Simulation summary

## monoclinic francium lead antimonide FrPbSb (110) surface (C2/m), 8.6 Å film
SG4 results
ionization energy: 3.4 eV

## Cd2HgSeTe2 (Cm), neutral Cd vacancy (next to 2 Se and 2 Te), 36-atom cell, from the pure elements
PET-OMAD-S (machine-learned potential) results
defect formation energy: 2.1 eV